Computed values

At the GGA-PBEsol level, Fe$_{4}$Cs$_{2}$SbP$_{3}$ [Amm2] shows a density of 5.491 g/cm³, a mean distance to the nearest neighbour of 2.472 Å, a lattice constant a of 5.421 Å, a lattice constant b of 5.408 Å, a lattice constant c of 14.52 Å and a mean distance from P to its 4 nearest neighbours of 2.158 Å.

According to r²SCAN, Ga$_{4}$AsPSb$_{2}$ [P$\bar{1}$] has a density of 6.311 g/cm³, a mean distance to the nearest neighbour of 2.660 Å, a mean distance from P to its 6 nearest neighbours of 2.567 Å and a mean distance from As to its 6 nearest neighbours of 2.627 Å.